Simulation summary

Formula & Symmetry & Case & Theory & Remark & Surface energy per unit area [J/m²] \\
\hline
Mo2TaN3(10-10) surface & P-31m & 8.6 Å slab & r2SCAN & - & 2.66 \\
RuLiO3(11-20) surface & R3c & 7.5 Å slab & PBEsol & - & 1.21 \\
Al3IrLa(1 0 0) surface & I4mm & 8.6 Å slab & MACE-MPA-0 (machine-learned potential) & - & 1.19 \\
Ga4Sc3Ge2(10-10) surface & P-62m & 11.9 Å slab & HSE12 & doubtful: it includes the strain energy of another functional's geometry & 0.93 \\
RuTa5(1 0 0) surface & C2/m & 9.7 Å slab & PBEsol & - & 3.41 \\
Cu3Pd2Y2(1 0 0) surface & C2/m & 8.9 Å slab & PET-OMat-S (machine-learned potential) & - & 1.15 \\
IrY2Si(0 1 0) surface & Amm2 & 8.3 Å slab & r2SCAN & - & 1.40 \\
CaSrBa2(1 1 0) surface & P4mm & 6.8 Å slab & PET-OMat-S (machine-learned potential) & - & 0.24 \\
Ru3VSi2(1 1 0) surface & P4/mmm & 4.1 Å slab & MACE-MPA-0 (machine-learned potential) & - & 1.93 \\
Zn2Cd2S3Se(11-20) surface & R3m & 6.0 Å slab & LDA & doubtful: it includes the strain energy of another functional's geometry & 0.63 \\
MgRuNiGa & F-43m & (110) surface, 4.2 Å film & HSE06 & doubtful: it includes the strain energy of another functional's geometry & 1.60 \\
Sc5CoNi4 & P4/mmm & (110) surface, 4.4 Å film & MACE-MPA-0 (machine-learned potential) & - & 1.10 \\
VNbTi(1 1 0) surface & P4/nmm & 4.5 Å slab & r2SCAN & - & 2.15 \\
Ca2SrTe3(0 1 0) surface & Immm & 6.4 Å slab & r2SCAN & - & 0.32 \\
WTiB2(0 1 0) surface & Pmc21 & 9.0 Å slab & HSE06 & doubtful: it includes the strain energy of another functional's geometry & 4.38 \\
Cr3WV2(1 0 0) surface & Cmmm & 6.2 Å slab & MACE-MPA-0 (machine-learned potential) & - & 2.93 \\
CaY3 & P-6m2 & (11-20) surface, 7.2 Å film & r2SCAN & - & 0.90 \\
NaFeGe2O6 & C2/c & (110) surface, 13.1 Å film & LDA & not the ground state; doubtful: it includes the strain energy of another functional's geometry & 0.83 \\
Ga2RuSc6(10-10) surface & P-62m & 13.2 Å slab & LDA & doubtful: it includes the strain energy of another functional's geometry & 1.50 \\
MgPbSnSe3 & P3m1 & (11-20) surface, 4.1 Å film & LDA & doubtful: it includes the strain energy of another functional's geometry & 0.38 \\
Al2Pd4Mg3(10-10) surface & P-3m1 & 11.3 Å slab & r2SCAN+rVV10 & doubtful: it includes the strain energy of another functional's geometry & 1.65 \\
Zn2CdSeTe2(1 0 0) surface & I-4m2 & 6.4 Å slab & r2SCAN & - & 0.33 \\
TiTl2O3(1 0 0) surface & Pnma & 18.9 Å slab & r2SCAN & - & 0.29 \\
MgCaSi2P4(1 0 0) surface & I-4 & 9.5 Å slab & optB88-vdW & doubtful: it includes the strain energy of another functional's geometry & 1.00 \\
SnInCu(11-20) surface & R-3m & 6.7 Å slab & MS0 & doubtful: it includes the strain energy of another functional's geometry & 0.73 \\
SnZn5Sc6(0 1 0) surface & Cmmm & 21.3 Å slab & r2SCAN & - & 1.51 \\
CuScGe(10-10) surface & P-62m & 16.7 Å slab & r2SCAN & - & 1.79 \\
Al4CoGd2Ge2(0 0 1) surface & I4/mmm & 9.7 Å slab & PBEsol & - & 0.96 \\
Pt3Yb(1 1 1) surface & Pm-3m & 7.0 Å slab & PBEsol & - & 1.66 \\
In2Y6C(1 1 1) surface & Fm-3m & 22.4 Å slab & HSE06 & doubtful: it includes the strain energy of another functional's geometry & 1.00 \\
CuNiMg2(1 1 0) surface & Fm-3m & 6.5 Å slab & r2SCAN+rVV10 & doubtful: it includes the strain energy of another functional's geometry & 1.39 \\
Mn3B2 & P4/mbm & (101) surface, 7.7 Å film & AM05 & doubtful: it includes the strain energy of another functional's geometry & 3.69 \\